Simulation summary

Q: What does r²SCAN+rVV10 give for the ligand transfer F* + SiCl4 → Cl* + SiFCl3, which hands Cl to a top Ti atom (originally bonded to 4 O and 2 F) on fluorinated anatase TiO2(101), with 10.3 F per nm² (1.16 nm² cell)?
A: The chlorine-titanium distance in the transition-state geometry, for the bond that forms is 2.52 angstrom, the silicon-fluorine distance in the transition-state geometry, for the bond that forms is 1.79 angstrom, the silicon-chlorine distance in the transition-state geometry, for the bond that breaks is 2.30 angstrom, the fluorine-titanium distance in the transition-state geometry, for the bond that breaks is 2.06 angstrom and the lower bound on the imaginary frequency of the first-order saddle point is 64 cm-1.